{"formula": "Cd₂OS", "sg": "P3m1", "case": "external pressure of 1 GPa", "xc": "r²SCAN+D3(BJ)+SOC", "theoretical band gap [eV]": 0.0}
{"formula": "Cd₃HgTe₄", "sg": "R3m", "experiment": "Cd0.75Hg0.25Te (alloy, F-43m): optical gap = 1.03 eV (film, electrodeposited, annealed at 300 C, optical absorption)", "xc": "GW (G0W0@HSE06)", "theoretical band gap [eV]": 1.1}
{"formula": "TiSiSb", "sg": "P4/nmm", "xc": "HSE06", "theoretical band gap [eV]": 0.0}
{"formula": "TiTaPtAl3", "sg": "Amm2", "xc": "HSE06", "theoretical band gap [eV]": 0.0}
{"formula": "SrCr₂C₂", "sg": "I4/mmm", "case": "+1% biaxial (001) strain at constant perpendicular cell length", "xc": "r²SCAN", "theoretical band gap [eV]": 0.0}
{"formula": "AgAuCuSbSe₄", "sg": "P222", "xc": "HSE06", "theoretical band gap [eV]": 0.0}
{"formula": "CoNi₅", "sg": "P4/mmm", "case": "-0.8% uniaxial strain parallel to [110]", "xc": "HSE03", "theoretical band gap [eV]": 0.0}
{"formula": "Cs₂PbMnBr₆", "sg": "P3̄m1", "xc": "HSE06", "theoretical band gap [eV]": 4.5}